DFT results

Calculations on monoclinic Sc4Ni2GaGe4 [C2/m] with r²SCAN yield a unscreened plasma energy of free electrons of 2.16 eV, a least unscreened plasma energy over polarisations of 1.55 eV, a lowest plasmon of 16.52 eV, a sunlight absorbed by an opaque piece of 47 %, a daylight through a 10 nm film of 24 % and a width of hyperbolic range of 0.00 eV.
With r²SCAN, we obtain for orthorhombic La2Au3Zn5 [Ibam] a permittivity at 633 nm (ε1) of -9.6 and a permittivity at 633 nm (ε2) of 12.
With r²SCAN, we obtain for monoclinic Ti2V4Ga3C3 [C2/c] a nearest neighbours (V–C) of 2.01 Å, a nearest neighbours (Ti–C) of 2.11 Å and a nearest neighbours (V–Ga) of 2.71 Å.
Calculations on monoclinic Zn2PdCl6 [C2/c] with r2SCAN + SOC yield a r2SCAN gap with the coupling of 1.78 eV.
With r²SCAN, we obtain for tetragonal Sc4MgCu [P4/mmm] a reflectance (450 nm) of 49 %, a reflectance (550 nm) of 54 %, a reflectance (633 nm) of 52 % and a reflectance (650 nm) of 51 %.
With r2SCAN+rVV10, we obtain for rhombohedral SrScBi2 [R-3m] a nearest neighbours (Sc–Bi) of 3.02 Å and a nearest neighbours (Sr–Bi) of 3.37 Å.
With r²SCAN, we obtain for hexagonal ZrNiGa [P-62m] a unscreened plasma energy of free electrons of 2.86 eV, a least unscreened plasma energy over polarisations of 0.90 eV, a lowest plasmon of 16.35 eV, a sunlight absorbed by an opaque piece of 45 %, a daylight through a 10 nm film of 16 % and a width of hyperbolic range of 0.36 eV.
Calculations on tetragonal Y2Pd9In [P4/mmm] with r²SCAN yield a field gradient Vzz (Y) of 0.07 ×10²¹ V/m², a field gradient's asymmetry (Y) of 0.00, a field gradient Vzz (In) of -1.50 ×10²¹ V/m², a field gradient's asymmetry (In) of 0.00, a quadrupole coupling size (In) of 28.0 MHz and a highest NQR line (In) of 4.67 MHz.
Calculations on Na3ScSb2Te6 [C2/m] with r2SCAN+rVV10 yield a field gradient Vzz (Sc) of 0.28 ×10²¹ V/m², a field gradient's asymmetry (Sc) of 0.62, a quadrupole coupling size (Sc) of 1.48 MHz, a highest NQR line (Sc) of 0.304 MHz, a field gradient Vzz (Sb) of 0.22 ×10²¹ V/m² and a field gradient's asymmetry (Sb) of 0.06.
Calculations on cubic Ba2HfVS6 [Fm-3m] with r²SCAN yield a permittivity at 633 nm (ε1) of 8.0 and a permittivity at 633 nm (ε2) of 4.7.
With r2SCAN+U, we obtain for SrSnVF6 [P-31c] a mean spins with what they induce (V) of 3 μB.
Calculations on monoclinic TaVTe4 [P2/m] with r2SCAN+rVV10 yield a shear modulus of 19.1 GPa, a Young's modulus of 47.2 GPa, a Poisson ratio of 0.24, a density of 7.43 g/cm³, a hydrostatic bulk modulus of 27.5 GPa and a universal anisotropy index of 2.3.
With r2SCAN+rVV10, we obtain for orthorhombic Cu2HgSnTe2Se2 [Fmm2] a volume of 27 Å³ per atom.
Calculations on tetragonal Cu3Au12In [P4/mmm] with r²SCAN yield a unscreened plasma energy of free electrons of 7.03 eV, a least unscreened plasma energy over polarisations of 6.77 eV, a plasmonic quality −ε1/ε2 at 633 nm of 2.4, a sunlight absorbed by an opaque piece of 22 %, a daylight through a 10 nm film of 51 % and a width of hyperbolic range of 0.00 eV.
Calculations on monoclinic MgTi23O40 [Cm] with r2SCAN+U yield a gap slope with pressure of -18.0 meV/GPa, a computed gap slope with log volume of 3.21 eV, a log moment slope with log volume of 0.43 and a hydrostatic bulk modulus of 178 GPa.
With r2SCAN+rVV10, we obtain for monoclinic Bi2IrS4Br [C2/m] an energy above hull of 57 meV/atom, a cohesive energy of 3.81 eV/atom, a density of 7.04 g/cm³ and a formation energy with spin-orbit coupling of -0.444 eV/atom.